Al3ZnLa in I4mm, #107 / DFT-r2SCAN / colour parameter L* 81 / CIE 1976 a* coordinate 0.00 / CIELAB b* -1 / CIELAB chroma 1
TiNbVIr in F-43m / DFT-r2SCAN / colour parameter L* 84 / CIE 1976 a* coordinate -2 / CIELAB b* -1 / CIELAB chroma 3
Sr2CaInN in P4/mmm / r²SCAN+rVV10 / colour parameter L* 59 / CIE 1976 a* coordinate 0.00 / CIELAB b* -2 / CIELAB chroma 2
ZnZr7 in Fm-3m, #225 / DFT-r2SCAN / colour parameter L* 78 / CIE 1976 a* coordinate 7 / CIELAB b* 1 / CIELAB chroma 7
ZrRuAl in Pnma / DFT-r2SCAN / colour parameter L* 80 / CIE 1976 a* coordinate 0.00 / CIELAB b* -3 / CIELAB chroma 3
Heusler TiMnCo2 in Fm-3m / DFT-r2SCAN / colour parameter L* 79 / CIE 1976 a* coordinate 1 / CIELAB b* -3 / CIELAB chroma 3
Pd4Sr3Sb4 in Pmmm, #47 / r²SCAN+rVV10 / colour parameter L* 68 / CIE 1976 a* coordinate 0.00 / CIELAB b* -2 / CIELAB chroma 2
Al3Pt4Sr2Ge in P-4m2, #115 / DFT-r2SCAN / colour parameter L* 85 / CIE 1976 a* coordinate -4 / CIELAB b* 8 / CIELAB chroma 9
SrCa8Pd6 in R-3 / DFT-r2SCAN / colour parameter L* 79 / CIE 1976 a* coordinate 2 / CIELAB b* 10 / CIELAB chroma 11
Al2ZnRh4Fe in P4/mmm, #123 / DFT-r2SCAN / colour parameter L* 78 / CIE 1976 a* coordinate 0.00 / CIELAB b* 1 / CIELAB chroma 1
Zn3Mg6Sr2 in P-62m, #189 / DFT-r2SCAN / colour parameter L* 88 / CIE 1976 a* coordinate 7 / CIELAB b* 8 / CIELAB chroma 11
AuPd2Ba2 in Immm, #71 / DFT-r2SCAN / colour parameter L* 71 / CIE 1976 a* coordinate 5 / CIELAB b* 1 / CIELAB chroma 5
InAuTb in P-62m, #189 / DFT-r2SCAN / colour parameter L* 79 / CIE 1976 a* coordinate 2 / CIELAB b* 7 / CIELAB chroma 7
Zn6MgY5 in Immm, #71 / DFT-r2SCAN / colour parameter L* 76 / CIE 1976 a* coordinate 2 / CIELAB b* -3 / CIELAB chroma 3
Bi2In6Rh in P-62m, #189 / r²SCAN+rVV10 / colour parameter L* 88 / CIE 1976 a* coordinate -3 / CIELAB b* 4 / CIELAB chroma 5
Ga2PdCaGe in Imm2, #44 / DFT-r2SCAN / colour parameter L* 77 / CIE 1976 a* coordinate -3 / CIELAB b* -1 / CIELAB chroma 3
Hf5Si3 in I4/mcm / DFT-r2SCAN / colour parameter L* 74 / CIE 1976 a* coordinate -1 / CIELAB b* 2 / CIELAB chroma 2
GaTi2Hf in P4/mmm, #123 / DFT-r2SCAN / colour parameter L* 81 / CIE 1976 a* coordinate -1 / CIELAB b* 3 / CIELAB chroma 3
Mg6NiIn2 in P-62m / DFT-r2SCAN / colour parameter L* 89 / CIE 1976 a* coordinate 0.00 / CIELAB b* -2 / CIELAB chroma 2
BiAu9Ca2 in R-3m, #166 / DFT-r2SCAN / colour parameter L* 81 / CIE 1976 a* coordinate 1 / CIELAB b* 2 / CIELAB chroma 2
Bi2GaSc6 in P-62m, #189 / DFT-r2SCAN / colour parameter L* 71 / CIE 1976 a* coordinate 8 / CIELAB b* 4 / CIELAB chroma 9
PtRuNbTa in Pmmm, #47 / DFT-r2SCAN / colour parameter L* 81 / CIE 1976 a* coordinate -3 / CIELAB b* -2 / CIELAB chroma 3
Pt4PdBa2Sb3 in P-4m2, #115 / DFT-r2SCAN / colour parameter L* 76 / CIE 1976 a* coordinate -7 / CIELAB b* 5 / CIELAB chroma 8
Rh5Mg2Ge in Pbam, #55 / DFT-r2SCAN / colour parameter L* 82 / CIE 1976 a* coordinate 1 / CIELAB b* 0.00 / CIELAB chroma 1